First-principles data

reaction Zr(CH3)Cp2* → ZrCp2* + CH3* on Al-terminated D023-ZrAl3(110) by rev-vdW-DF2 (remark: this method missed its lab check) → transition-state energy relative to the adsorbed reactant 0.48 eV
Ru(0001), with a quarter layer of O in hcp hollows (2×2), band of the C-H stretch of CH bonded to two C and two Ru (one mode per cell) at the reacting site after the step RuCp2 → C10H9Ru* + H* (RuCp2 dissociates at a C-H bond of a ring), 1.0 nm² cell by PBEsol (remark: not checked against measurements; the product may have lower forms) → IR intensity per cell with the field normal to the surface 0.0 km/mol
rutile titanium(IV) oxide, Re substitutional on Ti, total spin moment of 1 μB in the +2 charge state and 2 μB in the +1 charge state, with a metastable structure in the +1 charge state by DD-r²SCAN (remark: depends on the cell's size; from an extrapolated curve; such barriers missed their lab check, and real ones can be far lower) → classical e⁻ capture barrier (CCD curve crossing, q_initial = +2) 0.08 eV
AlH3Cl* dissociating to AlH2Cl* + H* on Al/Cu-terminated η2-CuAl(001) (b < c < a) by optB88-vdW//rev-vdW-DF2 (remark: the same calculation in rev-vdW-DF2 missed its lab check) → transition-state energy relative to the adsorbed reactant 0.44 eV
aqueous complex formation ([Co(H2O)6]^2+ + C9H6NO^- = [Co(C9H6NO)(H2O)4]^+ + 2 H2O), ligand, in any protonation state: 8-hydroxyquinolinate by ωB97M-V/C-PCM//B3LYP-D4 with no outer waters (remark: the same calculation in ωB97M-V/SMD missed its lab check) → common logarithm of the equilibrium binding constant at 25 °C 21.3
Na2Si2O5 with an amorphous structure, one Ar atom, at one cell's bottleneck, in a ring of 2 Na, 4 Si and 6 O atoms, centred 2.14 Å from the nearest atom of the undisturbed glass, closest contact Ar to O 2.58 Å by r²SCAN+rVV10 (remark: not checked against measurements; a learned potential made the glass) → permeation barrier (highest point on the lowest-barrier path through the glass, relative to the free gas) 1.65 eV, Ea for diffusion (highest transition state on the easiest route through the glass vs. the most stable site) 1.90 eV, zero-point energy correction to the permeation barrier 0.03 eV
bare molybdenum (110) substrate, band of the W-F stretch of F bonded to W (one mode per cell) at the reacting site after the step WF4* → WF3* + F* (earlier: WF6 dissociates at its bond to F, then the fragment gives F to the face), simulation cell of 1.1 nm² by PBEsol (remark: such values missed their lab check in r2SCAN+rVV10; the product may have lower forms) → band position (harmonic approximation) 618 1/cm
CH2(a) → CH(a) + H(a) on the Al-terminated (100) face of NiAl by harmonic transition-state theory on rev-vdW-DF2 (remark: this method missed its lab check on barriers) → log10 of the rate constant of the forward reaction in s⁻¹ at 200 °C -2.3, log10 of the rate constant of the forward reaction in s⁻¹ at 300 °C 0.5, log10 of the rate constant of the forward reaction in s⁻¹ at 400 °C 2.5, log10 of the reverse rate constant in s⁻¹ at 300 °C, per site at unit coverages -0.3
amorphous In-Ga-O with In:Ga = 1:5, O atom (neighbours Ga at 1.86 Å (which has 5 O), In at 2.06 Å (6 O), In at 2.06 Å (3 O); 3.83 Å from the defect) at an O vacancy (charge +1; the missing O was bonded to 1 In and 2 Ga; nearest metals In at 2.1 Å, Ga at 2.2 Å, Ga at 2.4 Å, Ga at 2.8 Å and Ga at 2.8 Å) by r2SCAN (remark: not checked against measurements; a learned potential made the glass; this form is never the stable one in HSE06) → oxygen-17 isotropic hyperfine coupling (HFC) -72.1 MHz, principal value of A(¹⁷O) with the smallest magnitude -60.5 MHz, intermediate-magnitude principal value of the ¹⁷O hyperfine tensor -60.8 MHz, ¹⁷O hyperfine coupling Azz (largest-magnitude principal value) -94.9 MHz
adsorbate-free Cu(110) surface, ordered monolayer of the amine C6H7N (R-NH2 → RNH2*, R = phenyl), 4.46 molecules per square nanometre, with 2 in the computational cell by optB88-vdW on rev-vdW-DF2 geometries (remark: not checked against measurements; noisy by about 0.05 eV) → surface work function prior to functionalisation 4.76 eV
wurtzite GaN (P63mc), Be on Ga's site next to a vacancy of Ga, net spin 2 μB at charge -2 and 1 μB at charge -3 by HISS (remark: the pair isn't bound at some charges; such values missed their lab check) → PL band width W(0 K) for electron capture by the -2 state 0.45 eV, emission FWHM at 0 K for hole capture in charge state -3 0.43 eV
the gas-phase ion-pair formation e⁻ + AsMe2(OSiMe3) → AsMe2⁺ + OSiMe3⁻ + e⁻ by ωB97M-V//ωB97X-D3(BJ) (remark: not checked against measurements) → 0 K thermochemical threshold energy 8.61 eV
ordered Hf0.5Zr0.5O2 (Pc), N–N defect pair (N_O–N_O), polar orthorhombic phase, Hf and Zr in alternate (001) planes, charge +3, spin 1/2, on the O site with 2 Hf and 1 Zr at a mean 2.11 Å and the O site with 2 Hf and 2 Zr at a mean 2.19 Å, about C1 symmetry, nucleus: Hf with 6 O at 1.96 to 2.35 Å and 2 N at 2.21 to 2.70 Å, 2.7 Å from the atom with the most spin by r²SCAN on HSE06 geometries → site spin magnetisation (Voronoi-cell integration) 0.032 electrons
substitutional Mn (Ni site) at the (111) twin boundary of NiSi in the MnP structure, solute coverage of 0.88 nm⁻² by LDA + Landauer transport (remark: the same calculation in r2SCAN missed its lab check on pure metals' clean boundaries; what a magnetic solute adds depends strongly on the functional; may not be converged) → spin-resolved specific resistance (spin up) 3.02 fΩ m², specific resistance for spin-down electrons 3.19 fΩ m²
shorted metal-ferroelectric-metal structure of Pca2_1 ZrO2(001) with Ti-terminated TiN(111) as top and bottom electrodes, 8 cation planes thick, rock-salt TiN strained to fit the film, abrupt single-domain model, polarization counted from cubic fluorite, with 1/2 H added for each outermost cation at its top interface, polarized toward the top interface by TASK on r²SCAN+rVV10 geometries (remark: not checked against measurements; a band edge is near the Fermi level in r2SCAN+rVV10, so carriers may spill into the film in the reference capacitor; electrons in the film probably pin an interface's barrier in the reference capacitor) → change in electron barrier height at the top interface relative to the stoichiometric interface 0.65 eV
SiH2I2* → SiHI2* + H* on Co/Si-terminated CoSi(100) with 3.2 Me-amd per nm², 1.56 nm² cell, Me-amd: N,N'-dimethylacetamidinate by RPBE//rev-vdW-DF2 (remark: not checked against measurements; it may split as it lands; the layer rearranges into a lower form than its reference; the layer has a lower arrangement that the search missed) → surface reaction energy ΔE, each adsorbate in its own cell 0.48 eV
amorphous In-Ga-Zn oxide (In:Ga:Zn = 3:2:1), O atom (neighbours Ga at 1.88 Å (which has 4 O), Zn at 2.07 Å (4 O), In at 2.10 Å (4 O), Zn at 2.49 Å (5 O); 2.48 Å from the defect) at an O vacancy (charge +2; the missing O was bonded to 1 In, 1 Ga and 2 Zn; nearest metals In at 2.2 Å, Zn at 2.3 Å, Ga at 2.5 Å, Zn at 2.6 Å and In at 3.6 Å) by HSE06 ΔSCF on r²SCAN geometries (remark: not checked against measurements; a learned potential made the glass; includes a lasting rearrangement of the glass; without the cell's charged background, about 0.2 eV higher per unit of positive charge) → O 1s BE shift vs. mean O BE of the defect-free film 1.14 eV
amorphous Ga-Zn oxide (Ga:Zn = 5:1), O atom (bonded to 3 Ga; 3.77 Å from the defect) at interstitial H (charge +1; as a hydroxyl; nearest metals Ga at 2.3 Å, Zn at 2.3 Å, Ga at 2.6 Å, Ga at 2.7 Å and Ga at 2.8 Å) by HSE06 on r²SCAN geometries (remark: such values missed their lab check; a learned potential made the glass; includes a lasting rearrangement of the glass) → ¹⁷O QCC (C_Q) 5.94 MHz
aqueous Ge-O scission with H3PO4 as the etching species (Ge(OH)3-OSiH3 cluster for SiGe oxide), microsolvated with 1 extra H2O, 1 mol·L⁻¹ etchant, associative (via adduct) by ωB97M-V/C-PCM//B3LYP-D4 (remark: this method missed its lab check) → free energy of the product complex with respect to the isolated reactants at 25 °C 19.7 kJ/mol
clean monoclinic ZrO2(001), ordered monolayer of the amine C18H39N (R-NH2 → RNH2*, R = octadecyl), 2.48 molecules per square nanometre, with 2 in the computational cell by optB88-vdW on rev-vdW-DF2 geometries (remark: not checked against measurements; the surface may rebuild to a lower form; includes a rearrangement of the surface) → grafting energy per molecule from the vapour onto the ungrafted surface (favourable when negative) -3.44 eV
PtSSe(S-Pt-Se)/HfS2 in AbC BcA stacking, PtSSe on top and its atoms listed from the bottom, site letters run upward, cations lowercase and anions uppercase, layers constrained to equal in-plane lattice constants by optB86b-vdW (remark: not checked against measurements; sensitive to the choice of valence shells) → relative stacking energy (AbC AbC taken as zero) 27.79 meV per unit cell, van der Waals gap (distance between facing atomic planes) 3.011 angstrom
double-layer MoSi2N4 with no interlayer rotation and AbBcBbA BcCaCcB stacking order, layers pressed together at 4 GPa, registry given from bottom to top, anions as capital letters by rev-vdW-DF2 (remark: not checked against measurements) → van der Waals gap (distance between facing atomic planes) 2.723 angstrom, ΔV (top vacuum − bottom vacuum) 255.1 mV, in-plane rigid-layer mode frequency 25.8 1/cm, layer-breathing phonon frequency with the layers treated as rigid 50.4 1/cm, average electrostatic potential at the top-layer atoms relative to the bottom-layer atoms 248.8 mV
amorphous In-Zn-O with In:Zn = 1:1, O atom (bonded to 3 In; 1.62 Å from the defect) at interstitial H (charge -1; as a hydroxyl; nearest metals In at 2.5 Å, In at 2.7 Å, In at 2.8 Å, In at 2.8 Å and In at 3.1 Å) by LAK on r²SCAN geometries (remark: such values missed their lab check; a learned potential made the glass; it may ionize in a larger cell; metals trap two of the electrons, and in HSE06 such forms are almost never as stable as charge +1) → ¹⁷O QCC (C_Q) 3.29 MHz
amorphous SiO2 with 1.4 free OH per nm², etch step (*O)SiF3 + H2O(g) → *OH + SiF3(OH)(g) (H2O breaking the last Si-O back bond; once the site has reacted with 2 HF), at the Si that starts bonded to F at 1.56, F at 1.57, F at 1.58 and O at 1.59 Å, whose 1.59 Å bond breaks, 1.45 nm² cell by HSE06-D3(BJ)//r²SCAN+rVV10 (remark: r2SCAN+rVV10 missed its lab check on barriers; a higher saddle may lie on the way; one patch of a glass that a learned potential made; one site of one small amorphous model; the surface is metastable, as it has a lower form) → E_act (adsorbed reactants → TS) 1.05 eV, transition-state energy minus the sum of the isolated reactant energies 0.53 eV, E(TS) − E(adsorbed products) 0.99 eV